DFT results

(110) CsZnInP2 surface (C2/m), 11.9 Å film / DFT-PBEsol / ionization potential 3.2 eV
(100) RbNbAsO5Cl surface (P4/nmm), 13.4 Å film / DFT-HSE06 / ionization potential 8.5 eV
AlBNP (P3m1), (11-20) surface, 7.9 Å film / DFT-r2SCAN / ionization potential 5.3 eV
BaTiV2O8 (C2/m), (110) surface, 14.1 Å film / SCAN+rVV10 / ionization potential 5.2 eV
NdH2O2Cl (P21/m), (010) surface, 5.7 Å film / DFT-PBEsol / ionization potential 4.5 eV
(010) MgHgZnTe3 surface (Cm), 8.9 Å film / PBEsol+D3 / ionization potential 5.3 eV
(010) ordered GeSe0.25Te0.75 surface (P2/c), 16.5 Å film / DFT-PBEsol / ionization potential 4.4 eV
titanium disulfide (P63mc), isolated sheet, 1 layer / HSE06+D3 / ionization potential 6.2 eV